formula, space group, theory, result
La2Ag2ZnHgGa4, "C222, #21", r²SCAN+SOC, density of states within about 0.4 eV of the Fermi level 0.381 states/eV per atom
intermetallic ScNbSn, "P4/nmm, #129", TM, density of states within about 0.4 eV of the Fermi level 0.787 states/eV per atom
intermetallic IrPtAl2, "Cmme, #67", LDA, density of states within about 0.4 eV of the Fermi level 0.410 states/eV per atom
C15 Laves phase TaV2, -, LDA, density of states within about 0.4 eV of the Fermi level 1.238 states/eV per atom
B2 ScCu, "Pm-3m, #221", GGA-PBEsol, density of states within about 0.4 eV of the Fermi level 0.835 states/eV per atom; shear modulus (Hill average) 43.09 GPa; Young's modulus (Hill average) 112.8 GPa; elastic constant C11 140.9 GPa; elastic constant C12 76.72 GPa; elastic constant C44 52.47 GPa
hafnium niobium titanium nitride (HfNbTiN3), "P312, #149", r²SCAN+rVV10, density of states within about 0.4 eV of the Fermi level 0.508 states/eV per atom
Ti6In2ON, "Fm-3m, #225", WC, density of states within about 0.4 eV of the Fermi level 1.216 states/eV per atom
Nb4Se5STe2, "P1, #1", r²SCAN+D3(BJ), density of states within about 0.4 eV of the Fermi level 0.625 states/eV per atom